First-principles data

Task: estimate the r2SCAN molecular dynamics result for the recoil ejection of H2O from the surface of OH-terminated a-InGaZnO₄, reconstructed, then dosed with HCl at 5.2 nm⁻² (non-covalently held H₂O, kicked as one body along the outward normal with 1.122 eV, O depth 1.08 Å from the topmost atom, 1.16 nm² cell, 0 K, one trajectory) (remark: may be off, as the trajectory didn't conserve energy well; a learned potential made the glass).
Answer: restoring force on H₂O at 16.3 fs 0.66 eV/Å, restoring force on H₂O at 34.3 fs 0.42 eV/Å, restoring force on H₂O at 55.3 fs 0.21 eV/Å, restoring force on H₂O at 79.3 fs 0.15 eV/Å, restoring force on H₂O at 106.3 fs 0.06 eV/Å and restoring force on H₂O at 134.8 fs 0.06 eV/Å

Task: estimate the r2SCAN molecular dynamics result for the recoil ejection of H2O from the surface of rearranged form of amorphous Al2O3 with OH, then modified (added HF: 5.4 per nm²) (kick along the outward normal to the group H2O as a whole, which has no covalent bonds to the surface and whose O lies 0.96 Å below the highest atom, 1.11 nm² cell at 0 K, one trajectory after a recoil of 1.136 eV) (remark: may be off, as the trajectory didn't conserve energy well; a learned potential made the glass).
Answer: restoring force on H₂O at 16.3 fs 0.60 eV/Å, restoring force on H₂O at 32.8 fs 0.33 eV/Å, restoring force on H₂O at 52.3 fs 0.21 eV/Å, restoring force on H₂O at 74.8 fs 0.20 eV/Å, restoring force on H₂O at 98.8 fs 0.14 eV/Å and restoring force on H₂O at 125.8 fs 0.15 eV/Å